Computed values

Q: What does PBE0-D3(BJ)//ωB97X-D3(BJ) give for gaseous HN3 (name: hydrazoic acid)?
A: The IP_vert is 10.74 eV and the adiabatic ionisation energy is 10.66 eV.

Task: estimate the ωB97M-V//ωB97X-D3(BJ) result for gaseous AlMeCl2 (name: dichloro(methyl)aluminium).
Answer: IP_vert 11.21 eV and adiabatic ionisation energy 10.24 eV